Simulation summary

Task: estimate the r2SCAN result for Fe-doped, O-deficient tetragonal ZrO2 (P42/nmc) with Fe on 18.8% of cation sites and compensating vacancies on 4.69% of O sites (cell and ions relaxed to zero stress, single Zr26Fe6O61 SQS cell) (remark: not checked against measurements; the tetragonal cell is distorted, and is tetragonal only on average).
Answer: average ion-clamped dielectric constant ε_∞ 5.27